First-principles data

With r2SCAN+U+rVV10, we obtain for MoS2Cl3 (P21/c) a distance to the convex hull of 196 meV atom⁻¹.
Calculations on TaMn2Fe5 (I4/mmm) with r2SCAN yield a distance to the convex hull of 147 meV atom⁻¹.
With r2SCAN, we obtain for Mn<sub>8</sub>Nb<sub>3</sub>Zn (Cm, no. 8) a distance to the convex hull of 64 meV atom⁻¹.
Calculations on AgGa<sub>3</sub>In<sub>6</sub> (P2<sub>1</sub>/c, no. 14) with r2SCAN yield a distance to the convex hull of 59 meV atom⁻¹.
With r2SCAN, we obtain for BiIn<sub>4</sub>Sn (Pmmn, no. 59) a distance to the convex hull of 98 meV atom⁻¹.
Calculations on O<sub>3</sub>Sm<sub>2</sub> (C2/m, no. 12) with r2SCAN yield a distance to the convex hull of 14 meV atom⁻¹.
Calculations on GeK<sub>2</sub>NpTe<sub>4</sub> (P2/m, no. 10) with r2SCAN+rVV10 yield a distance to the convex hull of 71 meV atom⁻¹.
Calculations on BiIn<sub>6</sub>La (Cmmm, no. 65) with r2SCAN yield a distance to the convex hull of 119 meV atom⁻¹.
Calculations on Ba<sub>2</sub>O<sub>6</sub>TaYb (R-3, no. 148) with r2SCAN yield a distance to the convex hull of 0.0 meV atom⁻¹, an E<sub>coh</sub> per atom of 6.49 eV per atom, a ρ of 8.13 g/cm³ and a spin-orbit-corrected formation energy per atom of -3.394 eV per atom.
Calculations on Ge<sub>2</sub>Y<sub>3</sub>Zn (Pnma, no. 62) with r2SCAN yield a distance to the convex hull of 51 meV atom⁻¹, a N(E<sub>F</sub>) of 0.40 per eV per atom and a γ<sub>band</sub> of 5.64 mJ/(mol K²).
Calculations on Ba3Zn3In2 (Cmcm) with r2SCAN yield a distance to the convex hull of 62 meV atom⁻¹, a N(E<sub>F</sub>) of 0.58 per eV per atom and a γ<sub>band</sub> of 10.88 mJ/(mol K²).
Calculations on Cr<sub>3</sub>FeRh<sub>4</sub> (I4/mmm, no. 139) with r2SCAN yield a distance to the convex hull of 7 meV atom⁻¹.
Calculations on AgF<sub>6</sub>K<sub>2</sub>Rb (P2<sub>1</sub>/c, no. 14) with r2SCAN yield a distance to the convex hull of 20 meV atom⁻¹.
With r2SCAN+U, we obtain for CoK<sub>2</sub>O<sub>12</sub>P<sub>4</sub> (Cc, no. 9) a distance to the convex hull of 5 meV atom⁻¹.
With r2SCAN, we obtain for Co<sub>2</sub>LaSi<sub>2</sub>Y (P4mm, no. 99) a distance to the convex hull of 13 meV atom⁻¹.
Calculations on Ag<sub>3</sub>CoF<sub>7</sub> (P1, no. 1) with r2SCAN+U yield a distance to the convex hull of 12 meV atom⁻¹ and a ρ of 5.69 g/cm³.